DFT results

thermal ALD of Mo on Mo(110) from Mo(PF3)6, then chd, doses: 10 Pa for 2 s then 100 Pa for 10 s, with 5 s purges, chd: 1,3-cyclohexadiene by a mean-field microkinetic model on rev-vdW-DF2 (worse than guessing on published processes) (remark: this model missed its lab check; no growth of Mo, with solid C favoured; that may be false, as this functional puts deposition too far uphill) => net number of Mo atoms deposited per unit area per cycle at 200 °C 0.00 atoms/nm², net number of Mo atoms deposited per unit area per cycle at 300 °C 0.00 atoms/nm², net number of Mo atoms deposited per unit area per cycle at 400 °C 0.00 atoms/nm²